Calculated properties

r²SCAN on HSE06 geometries run on wurtzite ZnO, Rh_Zn, charge 0, spin 3/2, about C3v symmetry, nucleus: Zn with 4 O at 1.96 to 1.98 Å, 3.24 Å from the atom with the most spin, mean of 3 alike finished: ⁶⁷Zn quadrupolar coupling constant CQ = 3.16 MHz, ∫(ρ↑ − ρ↓) dV over the atom's Voronoi cell = 0.003 electrons